Calculated properties

According to r²SCAN with semicore states, an O atom (bonded to 2 Ga and 1 Zn at 1.83 to 2.03 Å) (the lower in coupling of 2 such) in non-crystalline Ga-Zn oxide of metal composition Ga:Zn = 1:1 (defect-free, quenched sample 6) (remark: such values missed their lab check; a learned potential made the glass; the sign means little, as η is near 1) has a NQCC C_Q for ¹⁷O of 4.58 MHz.
According to HSE06 (partly with r²SCAN force constants) + T-matrix and Boltzmann transport, W at the Ge position (WGe) in rutile GeO2 (charge +2, no free-carrier scattering, averaged over directions) (remark: the same calculation in r2SCAN missed its lab check on dopants that give free carriers; the defect's scattering is probably a little low) has a lattice contribution to the thermal conductivity at room temperature with 1 × 10¹⁷ defects per cm³ of 52.4 W m-1 K-1, a κL at room temperature with 1 × 10¹⁸ defects/cm³ of 52.0 W m-1 K-1, a phononic thermal conductivity at room temperature with 1 × 10¹⁹ defects per cubic centimetre of 49.0 W m-1 K-1, a κph (T = 300 K, N_def = 1 × 10²⁰ cm⁻³) of 35.5 W m-1 K-1 and a 300 K lattice thermal conductivity at a defect density of 1E21 cm-3 of 15.4 W m-1 K-1.
At the LAK on r²SCAN geometries level, an O atom (bonded to 2 In and 2 Zn at 1.91 to 2.18 Å) in non-crystalline In-Zn oxide of metal composition In:Zn = 5:1 (defect-free, quenched sample 4) (remark: such values missed their lab check; a learned potential made the glass; the sign means little, as η is near 1) shows a NQCC C_Q for ¹⁷O of 2.21 MHz.
According to r2SCAN, TiO2 [P4_2/mnm] (rutile-type structure, in shear on (110) along [001], other stresses relaxed) (remark: on a k-mesh that may miss the band edges) has a computed bandgap under a shear strain of 0% of 2.21 eV and a computed bandgap under a shear strain of 1.4% of 2.21 eV.
According to RPBE//rev-vdW-DF2, the reaction Ru(acac)2* → Ru(acac)* + acac* on Al-terminated RuAl(100) precovered with 7.4 Al per nm² (1.61 nm² cell, acac: acetylacetonate) (remark: this method puts whole depositions too far uphill; the surface itself rearranges) has a reaction energy for separately adsorbed reactants and products of -1.44 eV.
According to HSE06 + one-dimensional multiphonon theory, B on C's site next to a vacancy of C in 4H-SiC [P63mc] (on the quasi-cubic site of C and the quasi-cubic site of C, net spin 0 μB at charge +1 and 1 μB at charge 0) (remark: such values missed their lab check badly, and real capture can be far faster) has a direct MPE hole capture cross section at room temperature (initial charge 0) of 1.9e-20 cm², a direct MPE hole capture cross section at 150 K (initial charge 0) of 4.5e-21 cm², a direct MPE hole capture cross section at 450 K (initial charge 0) of 9.6e-20 cm², a hole capture coefficient Cp at room temperature by direct multiphonon capture, initial charge state 0 of 1.8e-13 cm³/s and an Ea of the hole-capture cross-section σp(T) around 300 K (initial charge state q = 0) of 0.09 eV.
According to r²SCAN on r²SCAN+rVV10 geometries, a vacuum-separated ZrO2 (001) slab containing 2 cation planes and constructed from the tetragonal structure (space group P42/nmc) (indexed on a 3.6 × 3.6 × 5.2 Å cell, with 2 H2O taken up on each face per 26 Å² cell) (remark: not checked against measurements; it may have no barrier to the lower form; only metastable) has an energy above the monoclinic bulk (space group P21/c), with H2O referenced to the free molecule at 0 K of 59.0 meV per cation.
According to r2SCAN, oxygen vacancy near the interface of (1-100)-oriented GaN with SiO2 (0.7 Å into the amorphous SiO2 from interface 1, total charge 0, reaction: the O vacancy + H2 → 2 H on its cations) (remark: one path at one site in one model; an end point may not be fully relaxed; more than one step, with one saddle converged; not checked against measurements) has a forward energy barrier of 1.68 eV.
At the r²SCAN+rVV10 level, ZrO2 in the monoclinic P21/c phase, Al substituting on 3.12% of cation sites and H on 1.56% of anion sites (stress-free, one quasi-random Zr31AlO63H cell) shows a mean atomic charge of Al from Bader analysis of 2.58 e, a mean atomic charge of Zr from Bader analysis of 2.68 e, a mean atomic charge of O from Bader analysis of -1.35 e and a mean atomic charge of H from Bader analysis of -0.62 e.
At the r2SCAN level, a free-standing 1.49 nm diameter [10-10] nanowire of WC [P-6m2] (84 atoms per repeat, as W42C42, 300 K, current along the wire, by projection on atomic spheres) (remark: magnetic here, unlike the bulk, perhaps spuriously; functionals differ widely on its moments; the k-mesh may miscount a channel) shows a ballistic conductance fraction at undercoordinated sites of 70.0 %.
According to ωB97M-V with measured sublimation enthalpies, the reaction Cu(hfac)(cod)(g) + 4/3 (CH3)3CNH2(g) → Cu(s) + 11/8 cyclo[CHCHCHCHCHCHCHCH](g) + 4/3 CH3C(CH2)CH3(g) + 2 CO(g) + 2/3 N2(g) + 6 HF(g) (cod: 1,5-cyclooctadiene, hfac: hexafluoroacetylacetonate) (remark: this method missed its lab check) has a reaction enthalpy at 298 K of 2.81 eV.
According to B3LYP-D4/C-PCM, the first transition state in the aqueous cleavage of the Si-Si bond of Si(SiH3)F2-SiH3 (a cluster model of silicon) by water (6 further explicit waters, in pure water, associative path; at this point: Si-O forms and H transfer) has a silicon–silicon separation along the bond to the leaving group of 2.356 Å, a magnitude of the imaginary frequency ν‡ of 608 cm^-1, a Si···O distance for the bond being formed of 1.942 Å and an angle θ between the incipient bond and the bond to the leaving group (LG) of 90 degrees.
At the rev-vdW-DF2 on r²SCAN+rVV10 geometries level, the reaction Si-O + NH3 → Si-NH2 + H-O of one molecule with one Si-O bond in a-SiOₓ (x = 1.5, Si44O66 model) (at one 1.61 Å bond picked as typical, with the attacked Si bonded to 4 O, and the leaving O to 2 Si at an angle of 165° to the bond) (remark: the same calculation in r2SCAN+rVV10 missed its lab check on reaction energies; the glass is a bond-switching model; other bonds change too) shows a ΔEr with respect to the isolated gas molecule and the empty glass host (exothermic if < 0) of 1.22 eV.
According to LAK on r²SCAN geometries, an In atom (with a share of the trapped electrons; neighbours O at 2.09, 2.12, 2.12 and 2.20 Å; nearest metal Ga at 2.81 Å; 2.05 Å from the defect) at an O vacancy with one H 2.5 Å away (charge -1; as H on metal; the missing O was bonded to 3 In and 1 Ga; the metals nearest to the vacant site are Ga at 1.6 Å, In at 2.1 Å, In at 2.2 Å, In at 2.4 Å and In at 3.6 Å) in In-Ga-Zn oxide (amorphous, 10:1:1 metal atomic ratio) (remark: such values missed their lab check, which had only other elements; a learned potential made the glass; the structure isn't a minimum in HSE06; metals trap two of the electrons, and in HSE06 such forms are almost never as stable as charge +1) has a ¹¹⁵In NQCC (C_Q) of 211 MHz and an electric-field-gradient (EFG) asymmetry η of 0.19.
At the HSE06 level, As-on-Ga substitution close to the interface of a pseudomorphic In0.5Ga0.5As layer on InP(001) (8.1 Å into the In0.5Ga0.5As from interface 1, at a site bonded to 4 As) (remark: one site in one model; this method missed its lab check) shows an Et − Ev (+2/+1), In0.5Ga0.5As of 0.17 eV, a CTL (+2/+1) depth below the In0.5Ga0.5As CBM of 0.34 eV, an Et − Ev (+2/+1), InP of 0.64 eV, a CTL (+2/+1) depth below the InP CBM of 0.68 eV, an Et − Ev (+1/0), In0.5Ga0.5As of 0.46 eV and a CTL (+1/0) depth below the In0.5Ga0.5As CBM of 0.06 eV.
At the PBEsol on HSE06 geometries level, Nb at the Sn position complexed with Zn at the Sn position (NbSn–ZnSn) in rutile SnO2 (charge +1, spin 1, about C1 symmetry, nucleus: Nb with 6 O at 1.83 to 2.10 Å, part of the defect, 4.89 Å from the atom with the most spin) (remark: not checked against measurements; not a gapped ground state in this method; the sign means little, as η is near 1) shows a ⁹³Nb quadrupolar coupling constant (CQ) of -42.2 MHz.